First-principles data

crystal, space group, system, functional, remark, result
Pb4Ti2Sb2O13, Imm2, -0.75% biaxial strain in the (100) plane, DFT-PBE, -, electron effective mass m* 0.31 m0
I-AuBr, No. 141, +3% biaxial strain parallel to (001), optB88-vdW, -, harmonic mean of the directional hole effective masses 0.529 m0; strain energy 3.483 meV atom⁻¹; mean in-plane stress σ_∥ (positive = tensile) 0.617 GPa
BiSbSe2Te, -, "sheet, +1% biaxial strain in its plane", GLLB-SC, -, calculated E_g (direct) 1.885 eV
BaPI, No. 9, -, PW91, without LO-TO splitting, maximum zone-center phonon frequency (no LO-TO splitting) 179 1/cm